We ran Monte Carlo on r2SCAN's valleys on chalcopyrite MgGeAs2 (bands: r2scan, direction: fastest, kelvin: 600, field: 100, length: 50) and found that its maximum drift velocity of electrons at 600 K is 0.394 10⁷ cm/s, its field at which electrons reach 90% of their maximum velocity at 600 K is 6.5 kV/cm, its fall of the electrons' velocity between the field of its maximum and twice that field at 600 K is 18 %, its drift velocity of electrons at 100 kV/cm and 600 K is 0.27 10⁷ cm/s, its mean energy of electrons at 100 kV/cm and 600 K is 0.351 eV and its mean velocity of electrons over their first 50 nm at 100 kV/cm and 600 K is 0.39 10⁷ cm/s.